Simulation summary

Ga DB (As_2O back-bonded) near Al₂O₃/In₀.₅Ga₀.₅As(001) with cation termination, 0.5 Å into the In0.5Ga0.5As from interface 1, the upper cation-terminated (001) face of In0.5Ga0.5As against Al2O3, total charge 0, reaction: among the atoms of Ga• + NH3, a step that breaks N-H and forms Ga-H and Al-O by RPBE (remark: one path at one site in one model; a more direct path may be much lower; not checked against measurements) -> energy of the transition state relative to the neutral dangling bond alone and NH3 in the gas 1.83 eV